rev-vdW-DF2 run on rhombohedral ZrS2 in No. 166, +2% biaxial strain in the (0001) plane, other dimensions held finished: energy relative to the unstrained cell = 8.658 meV/atom, mean in-plane stress, positive in tension = 2.935 GPa
GGA-PBEsol run on tetragonal HfCo3Zn2 in No. 123, on the lattice of VCo3Zn2 finished: mean distance to the nearest neighbour = 2.430 Å, mean distance from the Hf site to its 8 nearest neighbours = 2.530 Å